{"compound": "Ga2AlAsSb2", "space_group": "Imm2", "system": "-3% biaxial strain in the (001) plane, other dimensions held", "method": "PET-MAD-S 1.6 (machine-learned potential)", "strain energy per atom [meV atom⁻¹]": 20.32, "average in-plane stress (tensile positive) [GPa]": -4.321}